PET-OMat-S (machine-learned potential) predicts that ordered ScSe0.5Te0.5 (space group R3m) (remark: without LO-TO splitting) has a highest-frequency Γ mode without LO–TO splitting of 217 cm⁻¹.